Within r2SCAN+U, K4LiPu3O8 (C2/m) is found to have a field gradient Vzz (Li) of 0.09 ×10²¹ V/m², a field gradient's asymmetry (Li) of 0.07, a quadrupole coupling size (Li) of 0.090 MHz and a highest NQR line (Li) of 0.045 MHz.